Calculated properties

At the HSE06 level, BiGaSO6 (P312) shows a density of 6.710 g/cm³, a mean distance to the nearest neighbour of 1.777 Å, a lattice constant a of 4.866 Å, a lattice constant c of 4.910 Å and a mean distance from the S site to its 6 nearest neighbours of 1.667 Å.
According to PBEsol, Ti2Ni (I4/mcm) has a density of states within about 0.2 eV of the Fermi level of 1.509 states/eV per atom, an elastic constant C11 of 173.3 GPa, an elastic constant C12 of 177.9 GPa, an elastic constant C13 of 107.2 GPa, an elastic constant C33 of 228.2 GPa and an elastic constant C44 of 6.85 GPa.
According to SevenNet-l3i5 (machine-learned potential), Ir2Pd2CoNi3Si4 (Fmm2) has a volume of 12.7 Å³ per atom.
At the HSE06 level, La3Al15Hf5O37 (Cc) shows a density of 5.787 g/cm³, a mean distance to the nearest neighbour of 1.858 Å, a lattice constant a of 23.04 Å, a lattice constant b of 11.59 Å, a lattice constant c of 9.989 Å and a β of the conventional cell of 97.23 °.
According to PBEsol, Rh3P2 (P-4m2) has a formation energy of -0.75 eV per atom.
At the LDA level, In2Ga2STe5 (Cm) (+3% biaxial strain in the (100) plane) shows a density of states within about 0.2 eV of the Fermi level of 0.108 states/eV per atom.
At the vdW-DF2 level, Ti3Mo4 (I4/mmm) (at 10 GPa) shows a density of states within about 0.2 eV of the Fermi level of 1.140 states/eV per atom.
At the HSE06 level, K2ZrTaC6 (Fm-3m) (on the lattice of K2ZrTaO6) shows a density of states within about 0.2 eV of the Fermi level of 0.468 states/eV per atom.
According to PBEsol, Fe5B2Ga (I4/mcm) (on the lattice of Fe5B2Si) has a magnetic moment of 1.03 μB per atom.
According to r2SCAN, Sc4Pt2PdLi (R-3m) has a density of 7.915 g/cm³, a mean distance to the nearest neighbour of 2.827 Å, a lattice constant a of 4.656 Å, a lattice constant c of 22.91 Å and a mean distance from the Li site to its 8 nearest neighbours of 2.878 Å.
According to r2SCAN+D3(BJ), WMoAs2Br2 (P3m1) (+2% biaxial strain in the (0001) plane) (remark: doubtful) has a hole mass (harmonic mean over directions) of 3.978 m_e.
At the WC level, MgVO3 (Cmcm) shows a largest spin moment on one atom of 0.967 μB.
At the r2SCAN level, LaCdPS (R-3m) shows a computed band gap of 0.97 eV.
According to PBEsol, Y2PdGe (P21/m) has a volume of 22.2 Å³ per atom.
At the HSE06 level, Lu4SnSiS2 (I-4m2) shows a computed band gap of 0.00 eV.
According to HISS, C2H6S2 (P212121) has an electron effective mass of 1.46 electron masses.
According to r2SCAN, Ti2CrCoPt2Al2 (P4mm) (remark: doubtful) has a computed band gap of 0.00 eV.
At the r2SCAN+D3(BJ) level, silver tetrachlorogallate (P-1) (remark: doubtful: it includes the strain energy of another functional's geometry) shows a formation energy of -1.14 eV per atom.
According to r2SCAN, TiTa2Mo5 (I4/mmm) (-1.6% uniaxial strain along [110]) has a volume of 16.1 Å³ per atom.
At the PBEsol level, SrCaO2 (P-3m1) (P-3m1 order with 38% unlike pairs) shows a formation energy of -2.80 eV per atom.
At the HSE06 level, ZrV2Se4 (Cm) shows a computed band gap of 0.72 eV.
At the PET-OMat-S (machine-learned potential) level, TiPtAl2 (P4/mmm) shows a bulk modulus of 131 GPa.
According to PBEsol, Nb3Ru2Mo2 (R-3m) (remark: without LO-TO splitting) has a highest zone-center phonon of 236 cm⁻¹.
At the r2SCAN level, Mg2Hg3S4Se (I-4m2) shows a lowest optical phonon at the zone centre (negative if imaginary) of 18.63 cm⁻¹.
At the r2SCAN+rVV10 level, Mn3In2Si (Cmmm) shows a density of states within about 0.2 eV of the Fermi level of 0.350 states/eV per atom and a spin polarisation near the Fermi level of -31.71 %.
At the evGW0@r2SCAN level, KGaBr6 (P1) (on the lattice of RbGaBr6) shows a computed smallest direct gap of 5.630 eV.
At the PBEsol level, reidite (ZrSiO4) (I41/a) (-0.75% biaxial strain in the (110) plane) shows an energy relative to the unstrained cell of 1.600 meV/atom and a mean in-plane stress, positive in tension of -3.144 GPa.
According to LAK, Li2Ti7Nb6O30 (P3) (-3% uniaxial strain along [1-100]) has an electron effective mass of 2.88 electron masses.
At the SOGGA11 level, AuIn2 (Pnma) shows a density of states within about 0.4 eV of the Fermi level of 0.378 states/eV per atom.
According to rev-vdW-DF2, NbW3S3Se5 (P3m1) (-1% biaxial strain in the (0001) plane) has a density of states within about 0.4 eV of the Fermi level of 0.279 states/eV per atom, an energy relative to the unstrained cell of 3.188 meV/atom and a mean in-plane stress, positive in tension of -2.425 GPa.
At the OFR2 level, TiRhCoTl (I-4m2) shows a density of states within about 0.4 eV of the Fermi level of 0.445 states/eV per atom and a largest spin moment on one atom of 1.307 μB.
According to r2SCAN+rVV10, InGeTe3 (P-31m) has a formation energy of -0.26 eV per atom.